Simulation summary

With PBEsol on HSE06 geometries, we obtain for a pair made of a silicon dopant on an aluminum site and an yttrium dopant on an aluminum site in wurtzite AlN [P6<sub>3</sub>mc, hexagonal] (charge 0, spin 1/2, about C1 symmetry, nucleus: Al with 4 N at 1.87 to 1.90 Å, 3.13 Å from the atom with the most spin) (remark: the isotropic part lacks core polarization) an isotropic ²⁷Al hyperfine coupling a of 42.1 MHz and an axial ²⁷Al hyperfine coupling b (A∥ = a + 2b) of 1.61 MHz.